TPSS predicts that La2Mn2O3Te2 (I4/mmm) has a net moment of 0.00 μB/atom.

DFT (r2SCAN) gives Cu2FePd (P4mm) (+2% axial strain along [100] at fixed cross-section) a net moment of 0.84 μB/atom.

hybrid DFT (HSE06) predicts that C2CuN2S2 (C2/m) has a net moment of 0.14 μB/atom.

HLE16 predicts that AgCuO10Se4 (P-1) has a net moment of 0.00 μB/atom.